DFT results

rhombohedral lead mercury sulfide (PbHgS2) (R-3m, No. 166), pressurized to 6 GPa by PET-OMAD-S (machine-learned potential) -> volume 21.0 Å³ per atom
rhombohedral intermetallic IrCo (R-3m, No. 166) by DFT-PBE -> magnetic moment 0.00 μB per atom
monoclinic K3SbFe2O6 (C2/m, No. 12) by DFT-r2SCAN -> magnetic moment 0.00 μB per atom
CoNiGeSi (Pm), +2% uniaxial strain along [001] by rSCAN -> density of states within about 0.2 eV of the Fermi level 0.341 states/eV per atom